Simulation summary

According to r²SCAN+rVV10 on r²SCAN geometries, an W atom dissolved interstitially in amorphous GeSe (q = +4 e, Fermi level in mid-gap, arithmetic mean over the global-minimum sites of the cells) (remark: not checked against measurements; a learned potential made the glass) has a dissolution energy relative to bulk W of 2.63 eV and a solution energy relative to an isolated W atom of -5.73 eV.
According to r²SCAN-D4//ωB97X-D3(BJ), the gas-phase ion-pair formation e⁻ + CoCp(vtms) → CoCp⁻ + SiMe3(vinyl)⁺ + e⁻ (vtms: vinyltrimethylsilane) (remark: not checked against measurements; a structure keeps a stray imaginary mode) has a 0 K thermochemical limit for the reaction of 10.12 eV.
According to rev-vdW-DF2, the net reaction MoF6(gas) + 2 Al(CH3)3(gas) → Mo(solid) + 2 AlF3(gas) + 3 C2H6(gas) (remark: this method missed its lab check, putting depositions too far uphill) has a reaction energy from total electronic energies of -7.88 eV, a reaction free energy ΔG(T = 200 °C, p_i = 1 bar for each gas) of -8.45 eV, a reaction free energy ΔG(T = 300 °C, p_i = 1 bar for each gas) of -8.60 eV and a reaction free energy ΔG(T = 400 °C, p_i = 1 bar for each gas) of -8.74 eV.
At the r²SCAN+rVV10 level, a top Sn atom (originally bonded to 5 O and 1 F) carrying 2 SCH3 (the surface has 2 F fewer) on fluorinated rutile SnO2(110) surface with F coverage of 9.3 nm⁻² (periodic surface cell, 1.29 nm² in area) (remark: a state may be metastable; sensitive to the slab's thickness) shows a QTAIM charge of the Sn atom of 2.15 e, a total Bader charge on the ligands of -0.48 e, an outward displacement of the Sn atom of 2.16 Å, a minimum Sn-surface bond length of 2.10 Å and a remaining surface coordination of the Sn atom, ligands excluded of 2.
According to PBEsol on HSE06 geometries, a nearest-neighbor Hf_Al–Y_Al pair in AlN (charge 0, spin 1/2, about C1 symmetry, nucleus: Hf with 4 N at 2.02 to 2.10 Å, part of the defect and with the most spin) (remark: hardly checked against measurements for such a metal; the orbital term is left out, and may be large; the isotropic part lacks core polarization) has an A_iso(¹⁷⁷Hf) of 100 MHz and a ¹⁷⁷Hf anisotropic hyperfine parameter b (A∥ = a + 2b) of 22.8 MHz.
According to rev-vdW-DF2, NH2NH* on NH-precovered Ir(211), 9.1 NH nm⁻² (slab area 1.09 × 10⁻¹⁴ cm² per cell) (remark: the layer rearranges into a higher form than its reference, and a lower one may exist) has a smallest bond length between N of the adsorbate and Ir of the surface of 2.05 Å, an adsorbate N–H bond length of 1.03 Å and a length of the N–N bond in the adsorbed state of 1.44 Å.
At the r²SCAN+rVV10 level, a SnSiSSe monolayer of the SnS structure type whose top side carries Si and S and whose bottom side carries Sn and Se (in a form with the cell's two metals shifted opposite ways, on the polar form's lattice) (remark: not checked against measurements; the gap closes away from the polar form, so it's sensitive to the k-mesh) shows a total-energy difference E − E(polar) of 217.87 meV per 4-atom cell.
At the RPBE//rev-vdW-DF2 level, TiCpCl3 adsorbed on Al-terminated γ-TiAl(110) precovered with 6.6 H per nm² (1.37 nm² cell) (remark: the same calculation in rev-vdW-DF2 missed its lab check on clean surfaces; the layer rearranges into a lower form than its reference; may include the slab's own magnetism; it binds differently on the clean surface) shows an adsorption energy relative to that on the clean surface (positive = destabilized) of -0.44 eV.
According to TASK on r²SCAN geometries, F-43m 3C-SiC with O impurities filling 6.25% of the Si sites (N_O = 3.0×10²¹ cm⁻³) (periodically repeated neutral impurities of C_2v symmetry, r2SCAN lattice of the pure host, spin-orbit coupling not included) (remark: not checked against measurements) has a M_tot per dopant of 2 μ_B, a magnetic moment of the oxygen atom of 0.14 μ_B and a magnetic moment on the neighbours of O of 0.86 μ_B.
At the PBEsol ΔSCF on r²SCAN+rVV10 geometries level, a Zr atom (in C9H17N2Zr; bonded to 2 N and 5 C, and to O of the surface) of the adsorbed product of the step O-H* + ZrCp(NMe2)3 → O-Zr(C5H5)(NMe2)2* + HNMe2 on hydroxylated bixbyite In2O3(111), with 3.4 bridging OH per nm² (coverage 0.56 per nm²) (remark: its lab check passed, but had no case like this; its calibration, in a metal, may not carry over; the product may have lower forms; less sure for a transition metal in a compound) shows a Zr 3d5/2 BE (vs. E_vac of the adsorbate-free surface, one-point calibration to experiment) of 185.15 eV.
According to transition-state theory on RPBE//r²SCAN+rVV10, the reaction SiH3* → SiH2* + H* (further dissociation; following SiH3(NiPr2) → SiH3* + NiPr2*; the grafted Si is bonded to no atom of the surface) on clean (100) surface of TiN (slab model with a 1.16 nm² lateral cell) (remark: not checked against measurements) has a common logarithm of the reaction rate constant over the barrier (s⁻¹) at T = 100 °C of -3.3, a common logarithm of the reaction rate constant over the barrier (s⁻¹) at T = 200 °C of 0.0, a common logarithm of the reaction rate constant over the barrier (s⁻¹) at T = 300 °C of 2.1 and a common logarithm of the reaction rate constant over the barrier (s⁻¹) at T = 400 °C of 3.6.
According to r²SCAN+rVV10//rev-vdW-DF2, the surface step Co(CH2CHCH2)(CO)3(ads) → Co(CO)3(ads) + CH2CHCH2(ads) on Co/Si-terminated CoSi(100) with a preadsorbed CH2CHCH2 coverage of 2.6 nm⁻² (slab area 1.56 × 10⁻¹⁴ cm² per cell) (remark: the same calculation in rev-vdW-DF2 missed its lab check on clean surfaces' barriers; the slab's lower magnetic state isn't used) has an activation energy (E_a) relative to the adsorbed reactant state of 1.32 eV and a ΔE_a,app (covered − clean), with gas-phase reference states of 0.39 eV.